With HSEsol, we obtain for NaCl-type LiI a maximum phonon frequency at Γ with the non-analytical term correction of 286 cm^-1 and a long-wavelength LO phonon frequency ω<sub>LO</sub> of 286 cm^-1.